Simulation summary

When magnesium vanadium oxide (Mg4V2O9) in P-3c1 is calculated with hybrid DFT (HSE06), the lattice thermal conductivity in its best direction at 300 K by the Boltzmann equation in HSE06 is 5.36 W/(m K). We ran DFT (r2SCAN) on As2Sc3Se in Immm and found that its resistivity at 300 K of a square wire 8 nm wide in r2SCAN, with any correction for spin-orbit coupling is 29.9 μΩ cm, its Drude lifetime of the electrons at 300 K in r2SCAN, with any correction for spin-orbit coupling is 17.0 fs, its phonon-limited resistivity at 77 K by Ziman's formula in r2SCAN, with any correction for spin-orbit coupling is 1.80 μΩ cm, its plasma energy in r2SCAN, with any correction for spin-orbit coupling is 4.13 eV, its rise of the phonon-limited resistivity with temperature at 300 K in r2SCAN, with any correction for spin-orbit coupling is 0.383 % per K and its ratio of the highest to the lowest resistivity by direction in r2SCAN, with any correction for spin-orbit coupling is 1.07. We ran r²SCAN+rVV10 on rubidium indium arsenide (Rb3InAs2) in Ibam and found that its net moment is 0.0 μB/atom. We ran DFT (r2SCAN) on intermetallic Li3Al(210) in Pm-3m and found that its surface energy is 0.5 J/m2. We ran a symmetry test for polarity (on r²SCAN+U's structure) on lead metavanadate (PbV2O6) in C2/m and found that its ideal switching field is 0 MV/cm. When GeOsSi in P4mm is calculated with HSE06, intrinsic part, bands filled at 300 K, the spin Hall conductivity in HSE06 is 491 ħ/e S/cm and the spin Hall conductivity in HSE06 with the spin along its own flow is 230 ħ/e S/cm. We ran DFT (r2SCAN) on indium titanium sulfide (InTiS2) in P63/mmc and found that its shear modulus is 24 GPa and its Young's modulus is 62 GPa. When Cl2MgP2Si2 in R3m is calculated with r²SCAN+rVV10, the lattice thermal conductivity in r2SCAN with dispersion forces at 300 K in the best direction is 45.9 W/(m K). When CaGeLi2SnTe4 in Cm is calculated with r²SCAN, on the structure from r²SCANh, the electronic permittivity in r2SCAN is 11.38. When Fe8Sn in R-3 (double counting: fixed, bands: r2scan, kelvin: 600) is calculated with r²SCAN+DMFT at 600 K with a fixed double counting, paramagnetic, with an assumed rate for phonons, the resistivity at 600 K by DMFT is 119 μΩ cm and the Seebeck coefficient at 600 K by DMFT is -2 μV/K. We ran hybrid DFT (HSE06) on Cd3SSe2 in Cc and found that its calculated least direct gap is 1.69 eV. When platinum gold telluride (PtAuTe2) in R3m is calculated with r²SCAN+D4, the net moment is 0.0 μB/atom. We ran QSGW on iridium tantalum oxide (IrTa3O9) in P6322 and found that its least direct gap by QSGW is 4.38 eV. We ran phonons at Γ and the response to a field (r²SCAN+U) on copper technetium oxide (CuTcO4) in Cmcm (temperature: 600, bands: hse06, carriers: holes, doping: 19) and found that its static permittivity, as AMSET was given it is 9.4 and its polar phonon's effective energy is 24 meV. We ran DFT (r2SCAN) on potassium yttrium copper oxide (KY2CuO4) in P-3m1 and found that its shear modulus is 42 GPa and its Young's modulus is 111 GPa. When defect chalcopyrite zinc indium selenide is calculated with r²SCAN+rVV10, the net moment is 0.0 μB/atom.